First-principles data

substitutionally Al-doped w-CdS (P6₃mc), Al_Cd at 2.78% site fraction of the Cd sublattice, 5.5×10²⁰ cm⁻³, periodic array of neutral dopants, at the undoped r2SCAN+rVV10 lattice, no spin-orbit coupling | HSE06 on r²SCAN geometries (remark: this method missed its lab check) | calculated change in the band gap on doping (between the host-like band edges): -0.076 eV
S-substituted BP (F-43m, P-site dopant fraction 3.12%, dopant concentration 1.3×10²¹ cm⁻³), periodic array of neutral dopants, at the undoped r2SCAN lattice, no spin-orbit coupling | LAK on r²SCAN geometries (remark: the same calculation in HSE06 missed its lab check) | calculated change in the band gap on doping (between the host-like band edges): -0.014 eV
AlP:Sn (F-43m, N_Sn = 3.8×10²⁰ cm⁻³, 1.56% of Al sites), periodic array of neutral dopants, at the undoped r2SCAN lattice, no spin-orbit coupling | r2SCAN meta-GGA (remark: the same calculation in HSE06 missed its lab check) | calculated change in the band gap on doping (between the host-like band edges): -0.015 eV
AlP:C (F-43m, N_C = 7.6×10²⁰ cm⁻³, 3.12% of P sites), periodic array of neutral dopants, at the undoped r2SCAN lattice, no spin-orbit coupling | LAK on r²SCAN geometries (remark: the same calculation in HSE06 missed its lab check) | calculated change in the band gap on doping (between the host-like band edges): -0.013 eV
Sn-substituted AlAs (F-43m, Al-site dopant fraction 6.25%, dopant concentration 1.4×10²¹ cm⁻³), periodic array of neutral dopants, at the undoped r2SCAN lattice, no spin-orbit coupling | TASK on r²SCAN geometries (remark: the same calculation in HSE06 missed its lab check; its carriers are neither clearly free nor bound) | calculated change in the band gap on doping (between the host-like band edges): -0.048 eV
InGaZnO4 (R3m) doped with tin to 7.7×10²⁰ atoms/cm³ (6.25% of the zinc sites), crystal with Ga and Zn in separate layers, periodic array of neutral dopants, at the undoped r2SCAN lattice, no spin-orbit coupling | TASK on r²SCAN geometries (remark: the same calculation in HSE06 missed its lab check; its carriers just fill a band of the ordered array, and might be free in a random alloy) | calculated change in the band gap on doping (between the host-like band edges): -0.174 eV
Zn2SnO4 (P4122) with W on 6.25% of the Zn sites (1.5×10²¹ cm⁻³), periodic array of neutral dopants, site beside 6 O, at the undoped r2SCAN lattice, site symmetry 2, no spin-orbit coupling | TASK on r²SCAN geometries (remark: the same calculation in HSE06 missed its lab check) | calculated change in the band gap on doping (between the host-like band edges): 0.032 eV
InAs:Cl (F-43m, N_Cl = 5.6×10²⁰ cm⁻³, 3.12% of As sites), periodic array of neutral dopants, at the undoped r2SCAN+rVV10 lattice, site symmetry mm2, no spin-orbit coupling | LAK on r²SCAN geometries (remark: not checked against measurements; the host is distorted throughout the cell; other states lie between the host-like edges) | calculated change in the band gap on doping (between the host-like band edges): 0.264 eV
Si3Ge:Bi (P-4m2, [Bi] = 1.9×10²⁰ cm⁻³, 0.521% of Si sites), ordered alloy, periodic array of neutral dopants, site beside 2 Si and 2 Ge, at the undoped r2SCAN lattice, site symmetry mm2, no spin-orbit coupling | r2SCAN meta-GGA (remark: the same calculation in HSE06 missed its lab check; another form is close in energy, and other methods may prefer it) | calculated change in the band gap on doping (between the host-like band edges): -0.009 eV
V-substituted SnO2 (P42/mnm, Sn-site dopant fraction x = 4.17%, N_V = 1.1×10²¹ cm⁻³), periodic array of neutral dopants, at the undoped r2SCAN lattice, no spin-orbit coupling | r2SCAN meta-GGA (remark: not checked against measurements; other states lie between the host-like edges) | calculated change in the band gap on doping (between the host-like band edges): 0.087 eV
Zn2SnO4 (P4122), with 6.25% of Zn replaced by Mo (1.5 × 10^21 cm^-3), periodic array of neutral dopants, site beside 6 O, at the undoped r2SCAN lattice, no spin-orbit coupling | r2SCAN meta-GGA (remark: the same calculation in HSE06 missed its lab check) | calculated change in the band gap on doping (between the host-like band edges): 0.091 eV
Be-substituted SiGe (F-43m, Ge-site dopant fraction 6.25%, dopant concentration 1.5×10²¹ cm⁻³), ordered alloy, periodic array of neutral dopants, at the undoped r2SCAN lattice, no spin-orbit coupling | TASK on r²SCAN geometries (remark: the same calculation in HSE06 missed its lab check) | calculated change in the band gap on doping (between the host-like band edges): -0.161 eV